First-principles data

- In₅Ga₂As₃Bi₄ in R3m, rhombohedral: DFT (r2SCAN) ρ_calc 6.512 g/cm^3, ⟨dNN⟩ 2.699 Å, length of lattice vector a 4.494 Å, c-axis lattice parameter 77.59 Å, mean bond length between the Bi site and its 4 nearest neighbours 2.833 Å
- CsBe4As3 in P4/mmm: DFT (r2SCAN) ρ_calc 4.323 g/cm^3, ⟨dNN⟩ 2.456 Å, length of lattice vector a 3.812 Å, c-axis lattice parameter 10.41 Å, mean bond length between the Be site and its 9 nearest neighbours 2.560 Å
- Ba2AlBiO6 in Fm-3m: hybrid DFT (HSE06) ρ_calc 7.594 g/cm^3, ⟨dNN⟩ 2.151 Å, length of lattice vector a 8.096 Å, mean bond length between the Ba site and its 8 nearest neighbours 2.863 Å
- intermetallic Nb₂VZn in P4/mmm, tetragonal: DFT (r2SCAN) ρ_calc 7.919 g/cm^3, ⟨dNN⟩ 2.731 Å, length of lattice vector a 3.246 Å, c-axis lattice parameter 6.012 Å, mean bond length between the V site and its 14 nearest neighbours 2.910 Å
- Li₄CuAsBrCl in Imm2, orthorhombic: hybrid DFT (HSE06) ρ_calc 2.610 g/cm^3, ⟨dNN⟩ 2.439 Å, length of lattice vector a 4.296 Å, length of lattice vector b 6.199 Å, c-axis lattice parameter 13.45 Å, mean bond length between the As site and its 6 nearest neighbours 2.390 Å
- barium strontium tantalum sulfide (Ba₃SrTa₂S₉) in P3̄m1, trigonal: DFT (r2SCAN) ρ_calc 4.669 g/cm^3, ⟨dNN⟩ 2.603 Å, length of lattice vector a 6.988 Å, c-axis lattice parameter 9.671 Å, mean radius of the first coordination shell around the sulfur site 2.459 Å
- In₂Al₂PBi₃ in P3m1, trigonal: DFT (r2SCAN) ρ_calc 6.115 g/cm^3, ⟨dNN⟩ 2.660 Å, length of lattice vector a 4.475 Å, c-axis lattice parameter 14.74 Å, mean bond length between the Bi site and its 4 nearest neighbours 2.800 Å
- Sr2PtSe in P4/mmm: DFT (r2SCAN) (remark: doubtful: two programs disagree under PBEsol) ρ_calc 6.223 g/cm^3